Simulation summary

BaSrHf2O6 [P4/mmm] (-1.5% biaxial strain in the (001) plane) was studied in DFT (PBEsol), where its mean atomic volume equals 14 Å^3/atom.